Computed values

At the rev-vdW-DF2 level, CHCHCHCHC* → CCHCHCHC* + H* on Ru(0001) (remark: not checked against measurements) shows an energy of reaction with all species adsorbed separately of -0.42 eV.